First-principles data

| Compound | Space group | Method | Result |
|---|---|---|---|
| Ba1 Ca1 Cl8 Sr2 | Pmmm | r2SCAN+rVV10 | avg. Bader charge (Ba) 1.61 e; avg. Bader charge (Sr) 1.65 e; avg. Bader charge (Ca) 1.65 e; avg. Bader charge (Cl) -0.82 e |
| Pt2 Sn2 Sr3 | Pbcm | DFT-r2SCAN | avg. Bader charge (Sr) 1.35 e; avg. Bader charge (Pt) -1.40 e; avg. Bader charge (Sn) -0.62 e |
| Ba7In4Ge9 | Fmm2 | DFT-r2SCAN | avg. Bader charge (Ba) 1.24 e; avg. Bader charge (In) -0.13 e; avg. Bader charge (Ge) -0.91 e |
| C4H6AuClN2 | P-1 | r2SCAN+rVV10 | avg. Bader charge (Au) 0.34 e; avg. Bader charge (C) 0.54 e; avg. Bader charge (N) -1.31 e; avg. Bader charge (H) 0.11 e; avg. Bader charge (Cl) -0.55 e |
| Cu2 Ni1 Se2 | Ibam | DFT-r2SCAN | avg. Bader charge (Cu) 0.45 e; avg. Bader charge (Ni) 0.26 e; avg. Bader charge (Se) -0.58 e |
| Au1 Ba2 N1 Ni1 | P4/mmm | DFT-r2SCAN | avg. Bader charge (Ba) 1.24 e; avg. Bader charge (Ni) 0.04 e; avg. Bader charge (Au) -1.10 e; avg. Bader charge (N) -1.42 e |
| Cl5 K1 V1 | Imm2 | r2SCAN+U+rVV10 | avg. Bader charge (K) 0.90 e; avg. Bader charge (V) 1.91 e; avg. Bader charge (Cl) -0.56 e |
| Au3 C3 Nb4 Ta2 | C2/c | DFT-r2SCAN | avg. Bader charge (Ta) 1.59 e; avg. Bader charge (Nb) 1.47 e; avg. Bader charge (Au) -1.05 e; avg. Bader charge (C) -1.97 e |
| As2 Ni5 Y1 | Immm | DFT-r2SCAN | avg. Bader charge (Y) 1.76 e; avg. Bader charge (Ni) -0.11 e; avg. Bader charge (As) -0.59 e |
| LiGdCr2O8 | I-4m2 | DFT-r2SCAN | avg. Bader charge (Li) 0.94 e; avg. Bader charge (Gd) 2.26 e; avg. Bader charge (Cr) 2.20 e; avg. Bader charge (O) -0.95 e |
| TiS2I2 | C2/m | r2SCAN+rVV10 | avg. Bader charge (Ti) 1.70 e; avg. Bader charge (S) -0.40 e; avg. Bader charge (I) -0.45 e |
| Ba1 Hf1 O4 Sr1 | I4mm | DFT-r2SCAN | avg. Bader charge (Ba) 1.53 e; avg. Bader charge (Sr) 1.61 e; avg. Bader charge (Hf) 2.65 e; avg. Bader charge (O) -1.45 e |
| Mn1 Mo1 Rh2 | I4/mmm | DFT-r2SCAN | avg. Bader charge (Mo) 0.73 e; avg. Bader charge (Mn) 0.67 e; avg. Bader charge (Rh) -0.70 e |
| In6 Sc1 Zr1 | P4/mmm | DFT-r2SCAN | avg. Bader charge (Sc) 1.37 e; avg. Bader charge (Zr) 1.15 e; avg. Bader charge (In) -0.42 e |
| Pr2 S5 Th1 | Pnma | DFT-r2SCAN | avg. Bader charge (Pr) 1.99 e; avg. Bader charge (Th) 2.37 e; avg. Bader charge (S) -1.27 e |
| Ni3Rh4Ir | C2/m | DFT-r2SCAN | avg. Bader charge (Ni) 0.23 e; avg. Bader charge (Rh) -0.11 e; avg. Bader charge (Ir) -0.23 e |
| Ga1 K1 Po2 | I4/mcm | r2SCAN+rVV10 | avg. Bader charge (K) 0.78 e; avg. Bader charge (Ga) 0.53 e; avg. Bader charge (Po) -0.65 e |
| Al1 Ge1 Mg2 Rh4 | P4/mmm | DFT-r2SCAN | avg. Bader charge (Mg) 1.61 e; avg. Bader charge (Rh) -1.33 e; avg. Bader charge (Al) 1.89 e; avg. Bader charge (Ge) 0.22 e |
| Nb2 Pd1 Se6 | C2/m | r2SCAN+rVV10 | avg. Bader charge (Pd) 0.11 e; avg. Bader charge (Nb) 1.67 e; avg. Bader charge (Se) -0.58 e |
| NbO(PO4) | Pna21 | DFT-r2SCAN | avg. Bader charge (Nb) 3.02 e; avg. Bader charge (P) 3.93 e; avg. Bader charge (O) -1.39 e |
| Ag3 Ba2 Bi4 Sr1 | P-4m2 | r2SCAN+rVV10 | avg. Bader charge (Ba) 1.32 e; avg. Bader charge (Sr) 1.31 e; avg. Bader charge (Ag) -0.32 e; avg. Bader charge (Bi) -0.75 e |
| C10H8O4 | C2/c | r2SCAN+rVV10 | avg. Bader charge (C) 0.30 e; avg. Bader charge (H) 0.24 e; avg. Bader charge (O) -1.24 e |
| Al1 Se6 Y3 | Cmc21 | r2SCAN+rVV10 | avg. Bader charge (Y) 1.97 e; avg. Bader charge (Al) 2.23 e; avg. Bader charge (Se) -1.36 e |
| Bi4 Ni4 Zr3 | I-42m | DFT-r2SCAN | avg. Bader charge (Zr) 1.52 e; avg. Bader charge (Ni) -0.73 e; avg. Bader charge (Bi) -0.41 e |